amorphous SiO₂ with 4.1×10¹⁴ OH/cm², reaction [CH3O3S]* + HfCp(NMe2)3 → NMe2* + [CH3O3S]Hf(C5H5)(NMe2)2 (HfCp(NMe2)3 = (cyclopentadienyl)tris(dimethylamido)hafnium) at a full inhibitor layer of methanesulfonic acid (bound by MeSO3H + OH* → CH3SO3* + H2O; 3.4 per nm²), lateral cell area: 1.45 nm² by ωB97M-V//r2SCAN+rVV10 (remark: not checked against measurements; an unconfirmed saddle; one patch of a glass that a learned potential made; the slab has a lower form) -> transition-state energy relative to the separated reactants 0.28 eV, energy barrier with respect to the adsorbed state 1.13 eV